DFT results

At the DFT (r2SCAN) level, MgMnGe (magnesium manganese germanide) [P4/nmm, no. 129] shows a ρλ product along the least favorable axis of 43.0 ×10⁻¹⁶ Ω m². At the DFT (r2SCAN) level, intermetallic MnFe$_{15}$ [Pm$\bar{3}$m, no. 221] shows a Mn 3d PDOS at E$_{F}$ (states/eV/Mn atom) of 0.68 and a Fe 3d PDOS at E$_{F}$ (states/eV/Fe atom) of 0.41. At the DFT (r2SCAN) level, Na2MnAlS4 [I-4] shows a calculated direct band gap of 1.17 eV. At the r2SCAN+rVV10 level, C13H10Br2FNO [P-1] shows a calculated direct band gap of 2.47 eV. At the r2SCAN+rVV10 level, Rb$_{2}$MnNp$_{2}$S$_{6}$ (rubidium manganese neptunium sulfide) [C2/m, no. 12] shows an electric field gradient (EFG) V$_{zz}$ at rubidium nuclei of -6.25 ×10²¹ V/m², an asymmetry parameter of the electric field gradient at Rb of 0.07, a magnitude of the Rb quadrupole coupling constant of 20.2 MHz, a highest Rb NQR frequency of 10.1 MHz, an electric field gradient (EFG) V$_{zz}$ at manganese nuclei of -1.24 ×10²¹ V/m² and an asymmetry parameter of the electric field gradient at Mn of 1. At the DFT (r2SCAN) level, Ta2Nb10InSn3 [Pmmm] shows a formation energy from the elements of -0.16 eV per atom. According to hybrid DFT (HSE06), FrSbCl$_{4}$ [C2/m, no. 12] has a calculated electronic band gap of 4.41 eV. According to DFT (r2SCAN), intermetallic LaPdGa$_{3}$ [I4mm, no. 107] has an incompressibility of 90 GPa.